Calculated properties

| formula | symmetry | case | method | remark | result |
|---|---|---|---|---|---|
| Al$_8$Pt$_3$Ru$_5$ | Pm$\bar{3}$m | - | DFT (PBEsol) | doubtful | N(E) within ~0.4 eV of E$_F$ 0.253 states/eV per atom |
| CuNi$_7$Co$_6$ | P3m1 | Ag on the Ni site (site 6 of 7), 4.76% Ag | r2SCAN meta-GGA | - | N(E) within ~0.4 eV of E$_F$ 0.912 states/eV per atom; electron spin polarization in an energy window around E$_F$ -70.85 %; total spin moment per cell 45.83 Bohr magnetons; maximum local spin moment 2.053 Bohr magnetons |
| EuMg$_2$(10$\bar{1}$0) slab | P6$_3$/mmc | 16.2 Å film | r2SCAN meta-GGA | - | N(E) within ~0.2 eV of E$_F$ 0.929 states/eV per atom; electron spin polarization in an energy window around E$_F$ 23.75 %; maximum local spin moment 7.246 Bohr magnetons |
| RuWTaTi | P4mm | neutral Ta vacancy defect, 32-atom cell | r2SCAN meta-GGA | - | mean outward displacement of first-shell atoms from the defect site -0.031 Å; maximum displacement of a host atom from its unrelaxed position 0.111 Å |
| Zn$_4$Pd$_5$Pt$_4$(110) slab | I4/m | 20.5 Å film | r2SCAN meta-GGA | - | mean nearest-neighbour distance 2.592 Å; slab thickness d between the centres of the outermost atoms 19.60 Å; shortest interatomic distance 2.492 Å |
| PtPdNi2 | R-3m | (11-20) surface, 4.0 Å film | HSE06 hybrid DFT | doubtful: the cells may be in different spin or electronic states, so their differences needn't come from the stated change | maximum local spin moment 1.382 Bohr magnetons |
| In4SnTe5 | I4/mmm | - | MACE-MPA-0 (machine-learned potential) | - | volume 31.6 A^3/atom |
| orthorhombic ruthenium diboride(100) slab | - | 5.7 Å film | DFT (PBEsol) | - | work function φ 5.17 eV |
| 1T-platinum disulfide | - | Be on the Pt site, 1 in 9 | SevenNet-l3i5 (machine-learned potential) | doubtful: it includes the strain energy of another functional's geometry | substitution energy 0.75 eV |
| Zn$_6$NiMn | P4/mmm | - | DFT-LDA | - | net spin moment 0.34 μB/atom |
| Ag2ClBr | I-42d | (110) surface, 4.2 Å film | HSE06 hybrid DFT | - | calculated electronic band gap 3.48 eV |
| V$_2$MgCl$_6$ | C2/m | - | MACE-MPA-0+D3(BJ) (machine-learned potential) | not the ground state | wavenumber of the lowest-lying optical phonon at the Brillouin zone centre (negative if imaginary) 82.79 cm⁻¹ |
| AuAg$_3$Rb$_2$Cs$_2$S$_2$Se$_2$ | P1 | - | r2SCAN meta-GGA | - | formation energy from the elements -0.82 eV atom⁻¹ |
| TiSnS3Se | Imm2 | (110) surface, 10.1 Å film | DFT (PBEsol) | - | E$_{vac}$ − E$_{CBM}$ 5.37 eV |
| B20 NiSi | P213 | As substituting for Ni, 1 in 16 | WC | - | N(E) within ~0.4 eV of E$_F$ 0.332 states/eV per atom |
| ZnPtBa(11$\bar{2}$0) slab | P$\bar{6}$m2 | 13.2 Å film | r2SCAN meta-GGA | - | work function φ 2.78 eV |
| Ca$_2$SrTe$_3$ | Immm | - | HSE12+SOC | - | calculated direct band gap 3.102 eV |
| Ag9Cu | Pmmm | (110) surface, 4.6 Å film | r2SCAN meta-GGA | - | mean nearest-neighbour distance 2.785 Å; slab thickness d between the centres of the outermost atoms 2.369 Å; shortest interatomic distance 2.481 Å |
| Bi$_2$PbTe$_3$Se | Pm | - | DFT-LDA | doubtful: it includes the strain energy of another functional's geometry | PbBi$_2$Te$_4$–PbBi$_2$Se$_4$ mixing energy (R$\bar{3}$m endmembers as reference) 7.437 meV atom⁻¹ |
| AlIn$_3$SbAs$_3$ | Amm2 | - | r2SCAN meta-GGA | - | average distance from As to its 4 nearest neighbors 2.624 Å |
| Ir$_2$TaMg(110) slab | P4/mmm | 4.2 Å film | DFT (PBEsol) | - | surface energy 2.21 J m-2 |
| MoSi$_3$C$_4$ | P1 | - | r2SCAN meta-GGA | - | unit-cell edge length a 3.058 Å; b 5.515 Å; unit-cell parameter c 5.518 Å |
| CaRuBi2O8 | P2/m | N substituting for O (site 1 of 3), 1 in 16 | HSE06 hybrid DFT | - | N(E) within ~0.4 eV of E$_F$ 0.202 states/eV per atom |
| Ra$_2$TeH$_2$ | - | (101) film, about 8 Å thick (on the ordered crystal's own axes), with I for the outermost H | HSE06 hybrid DFT | - | calculated electronic band gap 2.86 eV |
| Mo$_3$Nb | R$\bar{3}$m | - | r2SCAN meta-GGA | - | unit-cell edge length a 8.991 Å; unit-cell parameter c 2.771 Å; theoretical density 9.777 g/cm3; mean nearest-neighbour distance 2.755 Å; shortest interatomic distance 2.755 Å |
| La2YIn3Se6 | C2/m | - | DFT (PBEsol) | - | Hill shear modulus 21.12 GPa; Young's modulus E in the Hill approximation 53.77 GPa; YInSe$_2$–LaInSe$_2$ mixing energy (R$\bar{3}$m endmembers as reference) 3.499 meV atom⁻¹; Voigt-Reuss-Hill Poisson ratio ν$_{VRH}$ 0.273; speed of sound (longitudinal, polycrystalline) 3.471 km s⁻¹; isotropic aggregate V$_S$ 1.940 km s⁻¹ |
| PtRh(110) slab | I4$_1$/amd | 9.5 Å film | r2SCAN+SOC | - | work function φ 4.97 eV |
| CoRh$_8$(001) slab | I4/mmm | 3.7 Å film | DFT (PBEsol) | not the ground state | mean nearest-neighbour distance 2.506 Å; slab thickness d between the centres of the outermost atoms 1.742 Å; shortest interatomic distance 2.468 Å |
| SrBa$_3$LiB$_3$N$_6$ | R$\bar{3}$m | - | HSE12s | - | calculated electronic band gap 3.31 eV |
| InBi$_2$Sb$_3$Te$_9$ | P3m1 | neutral interstitial F atom, 45-atom cell | r2SCAN+rVV10 | doubtful: the moment doesn't fit the electron count, so bands are partly filled on this k-mesh | total spin moment per cell 0.515 Bohr magnetons; maximum local spin moment 0.104 Bohr magnetons |
| Pt3CuAl2 | P4/mmm | Zn substituting for Cu, 1 in 4 | BEEF-vdW | doubtful: it includes the strain energy of another functional's geometry | substitution energy -0.52 eV |
| Ti$_2$Ge | I4/mmm | - | LDA (VWN) | - | calculated electronic band gap 0.00 eV |